{"formula": "SnSiS2Se2", "sg": "Pm", "case": "sheet, 2 layers", "xc": "optB88-vdW", "remark": "doubtful", "ionization potential [eV]": 5.80}
{"formula": "MgSn2O5(001) surface", "sg": "Cmcm", "case": "film 15.3 angstroms in thickness", "xc": "DFT (PBEsol)", "ionization potential [eV]": 6.54}
{"formula": "wurtzite gallium monoarsenide(11-20) surface", "case": "film 6.1 angstroms in thickness", "xc": "PBE0@PBE", "ionization potential [eV]": 6.08, "measured": "GaAs (F-43m): ionisation energy = 5.4 eV (clean surface prepared in UHV, approximate)"}
{"formula": "WMoS2Se2", "sg": "Cm", "case": "sheet, 1 layer", "xc": "vdW-DF", "ionization potential [eV]": 5.74}
{"formula": "ordered Sn0.5Ge0.5Se0.5Te0.5", "sg": "Pm", "case": "atomically thin sheet, 2-layer stack", "xc": "HSE06@PBE", "remark": "doubtful", "ionization potential [eV]": 4.97}
{"formula": "Sn2CGe", "sg": "P3m1", "case": "(11-20) surface, 3.9 Å film", "xc": "DFT (PBE)", "ionization potential [eV]": 4.16}
{"formula": "Pb3SSeTe(11-20) surface", "sg": "P3m1", "case": "film 4.4 angstroms in thickness", "xc": "DFT (PBE)", "ionization potential [eV]": 4.83}
{"formula": "AlVC2(11-20) surface", "sg": "P3m1", "case": "film 6.8 angstroms in thickness", "xc": "rev-vdW-DF2", "ionization potential [eV]": 4.55}
{"formula": "ordered Sn0.5Ge0.5Se", "sg": "Pmc2_1", "case": "atomically thin sheet, thickness 1 layer", "xc": "DFT (PBE)", "remark": "doubtful", "ionization potential [eV]": 4.43}
{"formula": "MgLiBi", "sg": "F-43m", "case": "(110) surface, 6.9 Å film", "xc": "BLYP", "ionization potential [eV]": 2.81}
{"formula": "InSb (indium monoantimonide)", "case": "(110) surface slab, roughly 9 angstroms thick", "xc": "HSE06 hybrid DFT", "ionization potential [eV]": 4.95}
{"formula": "sinoite (disilicon dinitride oxide)", "case": "(010) surface plane, film 11.0 angstroms in thickness", "xc": "DFT (PBE)", "ionization potential [eV]": 6.78}